Computed values

rev-vdW-DF2 predicts that *SiIN(C(CH3)(NCH3))(CH3) → *SiN(C(CH3)(NCH3))(CH3) + *I on δ-Ni2Si(100) (Ni-term., b < a < c) has a dTS(Si-I), breaking bond of 3.45 Å, an abs(ν_imag) at the TS, rigid slab of 8 cm^-1, a net adsorbate charge at the transition state from Bader analysis of 0.19 e and a zero-point energy correction to the forward activation energy of -0.01 eV. rev-vdW-DF2 predicts that the elementary step SiI2N(C(CH3)(NCH3))(CH3)* → SiIN(C(CH3)(NCH3))(CH3)* + I* on NiSi(111) with mixed Ni/Si termination has a dTS(Si-I), breaking bond of 2.96 Å, an abs(ν_imag) at the TS, rigid slab of 45 cm^-1, a net adsorbate charge at the transition state from Bader analysis of -1.45 e and a zero-point energy correction to the forward activation energy of -0.01 eV. rev-vdW-DF2 predicts that the decomposition of SiH3I* to SiH3* + I* over silicon-terminated C54 TiSi2(111) with additional preadsorbed silicon (15.4 atoms/nm²) (lateral cell area: 1.36 nm²) (remark: the surface itself rearranges; the layer is metastable) has a dTS(Si-I), breaking bond of 2.68 Å, an abs(ν_imag) at the TS, rigid slab of 134 cm^-1, a net adsorbate charge at the transition state from Bader analysis of -0.01 e and a zero-point energy correction to the forward activation energy of -0.03 eV. rev-vdW-DF2 gives the SiI3_ads → SiI2_ads + I_ads step on the Ru/Si-terminated surface of CsCl-type RuSi(110) a dTS(Si-I), breaking bond of 3.50 Å, an abs(ν_imag) at the TS, rigid slab of 26 cm^-1, a net adsorbate charge at the transition state from Bader analysis of -0.22 e and a zero-point energy correction to the forward activation energy of -0.02 eV. rev-vdW-DF2 gives *SiI2N(CH3)2 → *SiIN(CH3)2 + *I on Mo3Si(110) (Si-terminated) (remark: the saddle has no imaginary mode on a rigid slab) a dTS(Si-I), breaking bond of 4.36 Å, a net adsorbate charge at the transition state from Bader analysis of -0.34 e and a zero-point energy correction to the forward activation energy of 0.01 eV. rev-vdW-DF2 gives *SiHI2 → *SiHI + *I on NiSi2(111) (Si-terminated) a dTS(Si-I), breaking bond of 2.64 Å, an abs(ν_imag) at the TS, rigid slab of 24 cm^-1, a net adsorbate charge at the transition state from Bader analysis of -0.07 e and a zero-point energy correction to the forward activation energy of -0.02 eV. rev-vdW-DF2 predicts that the reaction SiI* → I* + Si* on Si-terminated ZrSi2(021) (axes c < a < b) has a dTS(Si-I), breaking bond of 3.42 Å, an abs(ν_imag) at the TS, rigid slab of 25 cm^-1, a net adsorbate charge at the transition state from Bader analysis of -0.56 e and a zero-point energy correction to the forward activation energy of -0.01 eV. rev-vdW-DF2 predicts that the SiClI* → SiCl* + I* step on the Si-terminated RhSi(011) slab (MnP prototype, axes b < a < c) has a dTS(Si-I), breaking bond of 3.65 Å, an abs(ν_imag) at the TS, rigid slab of 133 cm^-1, a net adsorbate charge at the transition state from Bader analysis of 0.16 e and a zero-point energy correction to the forward activation energy of -0.01 eV. rev-vdW-DF2 predicts that *SiBrI3 → *SiBrI2 + *I on TaSi2(10-12) (Si-terminated) has a dTS(Si-I), breaking bond of 2.88 Å, an abs(ν_imag) at the TS, rigid slab of 37 cm^-1, a net adsorbate charge at the transition state from Bader analysis of -0.40 e and a zero-point energy correction to the forward activation energy of -0.01 eV. rev-vdW-DF2 predicts that the elementary step SiICH3* → SiCH3* + I* on the Si-terminated (210) surface of TiSi (cell with b < c < a) has a dTS(Si-I), breaking bond of 3.21 Å, an abs(ν_imag) at the TS, rigid slab of 27 cm^-1, a net adsorbate charge at the transition state from Bader analysis of -0.51 e and a zero-point energy correction to the forward activation energy of -0.01 eV. rev-vdW-DF2 gives *SiClI → *SiCl + *I on CoSi2(111) (Si-terminated) (remark: the saddle has no imaginary mode on a rigid slab) a dTS(Si-I), breaking bond of 3.36 Å, a net adsorbate charge at the transition state from Bader analysis of -0.16 e and a zero-point energy correction to the forward activation energy of -0.02 eV. rev-vdW-DF2 gives the formation of cyclo[CH(SiI)CHCHCHCH]* and I* from cyclo[CH(SiI2)CHCHCHCH]* on the Si termination of tetragonal MoSi2(112) (remark: the surface itself rearranges) a dTS(Si-I), breaking bond of 3.67 Å, an abs(ν_imag) at the TS, rigid slab of 25 cm^-1, a net adsorbate charge at the transition state from Bader analysis of -2.53 e and a zero-point energy correction to the forward activation energy of -0.01 eV. rev-vdW-DF2 predicts that SiH2I(ads) → SiH2(ads) + I(ads) on the Mo(110) surface (remark: the saddle is mainly another motion than the bond's breaking) has a dTS(Si-I), breaking bond of 2.50 Å, an abs(ν_imag) at the TS, rigid slab of 30 cm^-1, a net adsorbate charge at the transition state from Bader analysis of -0.45 e and a zero-point energy correction to the forward activation energy of -0.01 eV. rev-vdW-DF2 gives the dissociation of cyclo[C(CH3)(SiI3)CHCHCHCH]* into cyclo[C(CH3)(SiI2)CHCHCHCH]* and I* on the Si-terminated PtSi(011) surface (axes b < a < c) a dTS(Si-I), breaking bond of 2.88 Å, an abs(ν_imag) at the TS, rigid slab of 37 cm^-1, a net adsorbate charge at the transition state from Bader analysis of -1.47 e and a zero-point energy correction to the forward activation energy of -0.04 eV. rev-vdW-DF2 predicts that the reaction SiI3CH2CHCH2* → SiI2CH2CHCH2* + I* on Si-terminated IrSi(011) (axes b < a < c) has a dTS(Si-I), breaking bond of 3.01 Å, an abs(ν_imag) at the TS, rigid slab of 43 cm^-1, a net adsorbate charge at the transition state from Bader analysis of -0.96 e and a zero-point energy correction to the forward activation energy of -0.03 eV. rev-vdW-DF2 gives SiH2I(ads) → SiH2(ads) + I(ads) on the Cu(111) surface a dTS(Si-I), breaking bond of 3.48 Å, an abs(ν_imag) at the TS, rigid slab of 27 cm^-1, a net adsorbate charge at the transition state from Bader analysis of -0.09 e and a zero-point energy correction to the forward activation energy of -0.02 eV. rev-vdW-DF2 gives loss of one I atom from adsorbed SiIN(CH3)2 to the surface, forming SiN(CH3)2* and I*, on Si-terminated WSi2(112) in the tetragonal phase a dTS(Si-I), breaking bond of 2.68 Å, an abs(ν_imag) at the TS, rigid slab of 27 cm^-1, a net adsorbate charge at the transition state from Bader analysis of -0.48 e and a zero-point energy correction to the forward activation energy of -0.01 eV. rev-vdW-DF2 gives the reaction SiClI2* → SiClI* + I* on Si-terminated NbSi2(10-12) a dTS(Si-I), breaking bond of 3.27 Å, an abs(ν_imag) at the TS, rigid slab of 47 cm^-1, a net adsorbate charge at the transition state from Bader analysis of -0.52 e and a zero-point energy correction to the forward activation energy of -0.01 eV. rev-vdW-DF2 predicts that the reaction SiI3OC(CH3)(CHC(CH3)(O))* → SiI2OC(CH3)(CHC(CH3)(O))* + I* on Co/Si-terminated CoSi(100) has a dTS(Si-I), breaking bond of 2.85 Å, an abs(ν_imag) at the TS, rigid slab of 43 cm^-1, a net adsorbate charge at the transition state from Bader analysis of -0.99 e and a zero-point energy correction to the forward activation energy of 0.01 eV.